Simulation summary

Sr2GeTe4 in Ama2 / r2SCAN+rVV10 / electron mass (along c): 0.27 m_e / electron mass (along a): 0.30 m_e / electron mass (along b): 0.38 m_e